DFT results

Q: What does BEEF-vdW on rev-vdW-DF2 geometries give for an ordered monolayer of the thiol C8H18S (R-SH → RS* + H*, R = octyl, H* on a surface anion) on bare rutile SnO2(110) (remark: not checked against measurements; sensitive to the slab's thickness; a small difference, which magnifies errors; at one density or more, the slab's gap closes, so charge may pass between its sides)?
A: The grafting energy per additional molecule between grafting densities of 3.11 and 4.66 nm⁻² (negative = favourable) is -0.2 eV.

Task: estimate the optB88-vdW//r²SCAN+rVV10 result for an inhibitor layer of (dimethylamino)dimethyl(octyl)silane (bound by SiMe2(nOct)(NMe2) + H* → SiC10H23* + C2H7N) on a-SiO<sub>2</sub> (4.1 OH/nm²) (1.45 nm² cell) (remark: r2SCAN+rVV10 missed its lab check on layers' densities and losses; one patch of a glass that a learned potential made; the slab has a lower form).
Answer: reaction energy per molecule for raising the grafting density from 0 to 0.7 nm⁻² -1.76 eV, reaction energy per molecule for raising the grafting density from 0.7 to 1.4 nm⁻² -1.66 eV, reaction energy per molecule for raising the grafting density from 1.4 to 2.1 nm⁻² -1.18 eV, reaction energy per molecule for raising the grafting density from 2.1 to 2.8 nm⁻² -1.36 eV and reaction energy per molecule for raising the grafting density from 2.8 to 3.4 nm⁻² -0.85 eV

Task: estimate the optB88-vdW on rev-vdW-DF2 geometries result for an ordered monolayer of the phosphonic acid C11H23O3P (R-PO(OH)2 → RPO3H* + ½ H2, R = undec-10-enyl) on clean cobalt (0001) surface (remark: not checked against measurements; a small difference, which magnifies errors).
Answer: grafting energy per additional molecule between grafting densities of 3.17 and 3.81 nm⁻² (negative = favourable) -2.8 eV and grafting energy per additional molecule between grafting densities of 3.81 and 4.76 nm⁻² (negative = favourable) -3.2 eV

Q: What does BEEF-vdW on rev-vdW-DF2 geometries give for an ordered monolayer of the alkyne C6H10 (R-C≡CH → RCC* + ½ H2, R = butyl) on bare (100)-oriented TiN surface (remark: not checked against measurements; a small difference, which magnifies errors)?
A: The grafting energy per additional molecule between grafting densities of 3.20 and 3.74 nm⁻² (negative = favourable) is 0.6 eV and the grafting energy per additional molecule between grafting densities of 3.74 and 4.48 nm⁻² (negative = favourable) is -0.9 eV.